Computed values

formula  space group  case  theory  remark  result
CuHg2AlSe4  I-4  mobile holes (h⁺)  r2SCAN+SOC  The undoped crystal's own electrons and holes change the coefficient by 10 μV/K or more up to 10¹⁸ per cm³ at 300 K, up to 10¹⁹ at 600 K and up to 10²⁰ at 900 K, and the second set's often at heavier doping and lower temperature too. Those values, of which some even have their sign reversed, hang on the gap, and on giving electrons and holes the same relaxation time. r2SCAN usually makes a gap too narrow. HSE06 gives these bands a gap of 0.82 eV  thermoelectric power at 300 K and a carrier density of 1e+18 cm⁻³ 229 uV/K; thermoelectric power at 300 K and a carrier density of 1e+19 cm⁻³ 354 uV/K; thermoelectric power at 300 K and a carrier density of 1e+20 cm⁻³ 188 uV/K; thermoelectric power at 300 K and a carrier density of 1e+21 cm⁻³ 77 uV/K
Sn5O2(PO4)2  P-1  -  r2SCAN  -  r.m.s. amplitude of vibration of oxygen parallel to the a axis at 298 K 0.144 Å; root-mean-square displacement of oxygen atoms along b at 298 K 0.135 Å; O c-axis RMS displacement at 298 K 0.146 Å
Cs2CoS2  Ibam  -  r2SCAN+rVV10  -  phonon free energy at 50 K 24 meV atom⁻¹; phonon free energy at 100 K 17 meV atom⁻¹; phonon free energy at 200 K -10 meV atom⁻¹; phonon free energy at 298 K -48 meV atom⁻¹; phonon free energy at 600 K -208 meV atom⁻¹; phonon free energy at 1000 K -480 meV atom⁻¹
Sc6MoO12  R-3  at 600 K  r2SCAN  -  lattice thermal conductivity along the a axis 2.8 W/(m·K); lattice thermal conductivity κl in the b direction 2.8 W/(m·K); lattice thermal conductivity along the c axis 3.5 W/(m·K)